We ran PBE on the (110) surface of MoReS2Te2 in Imm2 (5.1 Å film) and found that its average nearest-neighbour interatomic distance is 2.484 Å, its distance between the top and bottom atomic planes of the slab is 3.943 Å and its minimum nearest-neighbour distance is 2.323 Å.